Computed values

thermal ALD of ScSi from sequential ScI₃, Si₂Cl₆ and H₂ pulses, in that order, on mixed Sc/Si-terminated ScSi(010) (c < a < b axis setting), doses: 10 Pa for 2 s then 100 Pa for 10 s then 100 Pa for 10 s, with 5 s purges by a mean-field microkinetic model on RPBE//rev-vdW-DF2 (worse than guessing on published processes) (remark: this model missed its lab check; the model has no silicide that is richer in Si; some by-products' volatility is assumed; no growth of ScSi; that may be false, as this functional puts deposition too far uphill) => net growth per cycle of scandium at a deposition temperature of 100 °C 0.00 atoms/nm², net growth per cycle of scandium at a deposition temperature of 200 °C 0.00 atoms/nm², net growth per cycle of scandium at a deposition temperature of 300 °C 0.00 atoms/nm², net growth per cycle of scandium at a deposition temperature of 400 °C 0.00 atoms/nm²